First-principles data

* Zr4AlN2 (Cmcm), P substituting for N, 25% P: DFT-r2SCAN density of states within about 0.4 eV of the Fermi level 0.398 states/eV per atom
* L12 PdCu₃ (Pm-3m), vanadium incorporated on the palladium sublattice, substitution level 1/8: AM05 density of states within about 0.4 eV of the Fermi level 0.469 states/eV per atom, spin polarisation near the Fermi level 15.05 %, net spin moment of the cell 2.699 μB, largest spin moment on one atom 1.815 μB
* scandium gallium oxide Sc₃GaO (Pm-3m), neutral V_O defect, 40-site supercell: DFT-PBEsol density of states within about 0.4 eV of the Fermi level 0.678 states/eV per atom
* tetraberyllium boride (Be₄B) (P4/nmm): LAK density of states within about 0.4 eV of the Fermi level 0.076 states/eV per atom
* gold indium germanide Au₅InGe (P4/mmm): DFT-r2SCAN density of states within about 0.4 eV of the Fermi level 0.304 states/eV per atom
* yttrium scandium sulfide Y₄ScS₅ (I4/mmm), neutral V_S defect (next to 1 Sc and 5 Y), 50-site supercell: HISS density of states within about 0.4 eV of the Fermi level 0.393 states/eV per atom
* barium niobium tin oxide Ba₂NbSnO₆ (Fm-3m): DFT-HSE06 density of states within about 0.4 eV of the Fermi level 0.142 states/eV per atom
* Sc4C2SSe (P-6m2), N substituting for C, 1 in 8: DFT-r2SCAN density of states within about 0.4 eV of the Fermi level 0.155 states/eV per atom
* A15 trichromium silicide, Nb_Cr defect, substitution level 1/24: DFT-PBEsol density of states within about 0.4 eV of the Fermi level 0.669 states/eV per atom
* Ti2C (P-3m1): HISS density of states within about 0.4 eV of the Fermi level 0.496 states/eV per atom
* barium iron indium oxide Ba₃Fe₂InO₉ (P-3m1): HISS density of states within about 0.4 eV of the Fermi level 0.093 states/eV per atom, spin polarisation near the Fermi level 99.84 %, largest spin moment on one atom 3.575 μB
* ruthenium bismuth oxide RuBi₂O₆ (C2/m), Ge_Bi defect (8-fold site), substitution level 1/8: DFT-HSE06 density of states within about 0.4 eV of the Fermi level 0.080 states/eV per atom
* hafnium copper phosphide Hf₄CuP (P4/mcc): DFT-PBEsol density of states within about 0.4 eV of the Fermi level 0.811 states/eV per atom
* intermetallic HfZrIrCo (F-43m): HSE12s (remark: not the ground state) density of states within about 0.4 eV of the Fermi level 0.358 states/eV per atom, spin polarisation near the Fermi level 48.30 %, largest spin moment on one atom 1.979 μB
* intermetallic NiGaSn (F-43m), neutral Oᵢ defect, 24-site supercell: DFT-r2SCAN density of states within about 0.4 eV of the Fermi level 0.392 states/eV per atom
* yttrium copper silicide YCuSi (P-6m2): DFT-HSE06 density of states within about 0.4 eV of the Fermi level 0.439 states/eV per atom
* intermetallic Ni₂AgIn (P-6m2), Zn_In defect (9-fold site), substitution level 1/9: MS1 density of states within about 0.4 eV of the Fermi level 0.964 states/eV per atom
* intermetallic Mg₃Ag₂Al₇ (R-3m), neutral Al_Ag defect, 48-site supercell: DFT (LDA) density of states within about 0.4 eV of the Fermi level 0.347 states/eV per atom
* 4H-NbSe2 (P-6m2): rVV10 density of states within about 0.4 eV of the Fermi level 0.756 states/eV per atom
* lanthanum gold antimonide La₂AuSb₄ (P-4m2), Sn_Sb defect (site 2 of 3), Sn doping level: 6.25%: DFT-PBEsol density of states within about 0.4 eV of the Fermi level 0.468 states/eV per atom
* Rh8Pt3 (C2/m): DFT-r2SCAN density of states within about 0.4 eV of the Fermi level 1.465 states/eV per atom
* intermetallic ScNi₅Al₄ (P4/mmm), Mn_Ni defect (14-fold site), substitution level 1/20: DFT (LDA) density of states within about 0.4 eV of the Fermi level 0.514 states/eV per atom
* intermetallic NiAu₃ (C2/m): DFT-PBEsol density of states within about 0.4 eV of the Fermi level 0.779 states/eV per atom
* intermetallic V₂Ir₃Al (P4/mmm), Cd_Al defect, substitution level 1/4: DFT-r2SCAN density of states within about 0.4 eV of the Fermi level 0.790 states/eV per atom